With hybrid DFT (HSE06), we obtain for monoclinic TiPt$_{4}$Au$_{4}$ (Cm) an electronic DOS in a window of about ±0.4 eV centered on the Fermi energy of 0.259 states/eV per atom and a mixing enthalpy with respect to I4/mmm TiPt$_{8}$ and I4/mmm TiAu$_{8}$ of -37.11 meV/atom.
Calculations on an arsenic substitutional on phosphorus (As$_{P}$) in tetragonal ZrFe$_{4}$P$_{2}$ (P4$_{2}$/mnm) (1 of 8 replaced) with DFT (r2SCAN) yield an electronic DOS in a window of about ±0.4 eV centered on the Fermi energy of 0.684 states/eV per atom, a spin polarization near the Fermi level of -18.04 %, a cell spin magnetic moment of 30.44 μ_B and a largest local magnetic moment (spin contribution) of 2.037 μ_B.
With DFT (r2SCAN), we obtain for CrCo8 (I4/mmm) (remark: doubtful: the cells may be in different spin or electronic states, so their differences needn't come from the stated change) an electronic DOS in a window of about ±0.4 eV centered on the Fermi energy of 0.932 states/eV per atom, a spin polarization near the Fermi level of -16.98 % and a largest local magnetic moment (spin contribution) of 2.479 μ_B.
Calculations on the neutral iridium vacancy (V$_{Ir}$) in cubic ZrIrCo$_{4}$ (F-43m) (24-atom simulation cell) with WC yield an electronic DOS in a window of about ±0.4 eV centered on the Fermi energy of 1.333 states/eV per atom, a spin polarization near the Fermi level of -51.18 %, a cell spin magnetic moment of 22.65 μ_B and a largest local magnetic moment (spin contribution) of 1.483 μ_B.
Calculations on Hf3Zr2V3N8 (R3m) with optB88-vdW (remark: doubtful: the cell's symmetry or starting geometry may have kept it from a lower structure) yield an electronic DOS in a window of about ±0.4 eV centered on the Fermi energy of 0.553 states/eV per atom.
Calculations on orthorhombic SrCaMg$_{2}$Zn$_{2}$Ge$_{4}$ (C222) with DFT (r2SCAN) yield an electronic DOS in a window of about ±0.4 eV centered on the Fermi energy of 0.292 states/eV per atom.
With r²SCAN+rVV10, we obtain for Zn substituting for Ta in TaB2 (P-3m1) (1 in 18) an electronic DOS in a window of about ±0.4 eV centered on the Fermi energy of 0.293 states/eV per atom.
With SG4, we obtain for Pt substituting for Co in SrCo2Al9 (P6/mmm) (1 in 4) an electronic DOS in a window of about ±0.4 eV centered on the Fermi energy of 0.240 states/eV per atom.
Calculations on orthorhombic Pd$_{13}$In$_{3}$ (Amm2) with r²SCAN+D3(BJ)-ATM yield an electronic DOS in a window of about ±0.4 eV centered on the Fermi energy of 0.745 states/eV per atom.
With DFT (PBEsol), we obtain for the neutral ruthenium vacancy (V$_{Ru}$) (14-fold site) in tetragonal Ta$_{4}$WRu$_{3}$ (I4/mmm) (32-atom simulation cell) an electronic DOS in a window of about ±0.4 eV centered on the Fermi energy of 0.756 states/eV per atom.
With DFT (r2SCAN), we obtain for neutral copper on the yttrium site (Cu$_{Y}$) in trigonal Y$_{3}$NiCu$_{2}$Al$_{3}$ (P31m) (27-atom simulation cell) an electronic DOS in a window of about ±0.4 eV centered on the Fermi energy of 0.648 states/eV per atom.
With DFT-LDA, we obtain for orthorhombic ZrRu (Cmcm) an electronic DOS in a window of about ±0.4 eV centered on the Fermi energy of 0.612 states/eV per atom.